Simulation summary

Q: What does r2SCAN give for an O atom (bonded to 1 In and 2 Ga; to 2 In and 2 Ga without the defect; 3.68 Å from the defect) at an O vacancy (charge 0; the missing O was bonded to 2 In and 1 Zn; nearest metals In at 1.6 Å, In at 1.9 Å, Zn at 3.4 Å, Zn at 3.4 Å and Zn at 3.5 Å) in amorphous InGaZnO4 of low density (5.53 g/cm³) (remark: such values missed their lab check; a learned potential made the glass)?
A: The ¹⁷O quadrupole coupling constant (C_Q) is 2.84 MHz and the ηQ is 0.61.

Task: estimate the HSE06 on r2SCAN geometries result for an O atom (bonded to 1 In, 1 Ga and 1 Zn; 3.49 Å from the defect) at interstitial H (charge -1; as a hydroxyl; nearest metals Ga at 2.4 Å, Zn at 2.5 Å, Zn at 2.5 Å, Zn at 2.7 Å and Ga at 2.7 Å) in non-crystalline In–Ga–Zn oxide with [In]:[Ga]:[Zn] = 1:3:2 (remark: such values missed their lab check; a learned potential made the glass; metals trap two of the electrons, and in HSE06 such forms are almost never as stable as charge +1; includes a lasting rearrangement of the glass).
Answer: ¹⁷O quadrupole coupling constant (C_Q) 3.05 MHz